r2SCAN+rVV10 run on Ba2LuInSe5 [Cmc21] finished: elastic stiffness C11 = 90.5 GPa, elastic stiffness C12 = 23.0 GPa, elastic stiffness C13 = 32.2 GPa, elastic stiffness C22 = 56.2 GPa, elastic stiffness C23 = 28.4 GPa, elastic stiffness C33 = 63.3 GPa
r2SCAN run on Hf₅S₈ [R3̄m] finished: L* (CIELAB colour) = 48, CIELAB a* = 26, yellowness (b*) = -15, chroma C* = 30